Simulation summary

We ran HSE06 hybrid DFT on trigonal Sb2Te3(01-13) (space group P-3m1) (Te termination above Sb, from the bulk band edges) and found that its electron affinity (EA) is 4.1 eV.
When a nitrogen dopant on an oxygen site (N_O) in monoclinic BaBiO3 (space group C2/m) (8j position, fractional coordinates 0.04, 0.26, 0.3, at the defect's most favourable allowed chemical potentials) is calculated with r2SCAN with HSE06 band edges (remark: further charges may be stable), the E_f(q = +1, E_F = E_VBM) is 3.42 eV.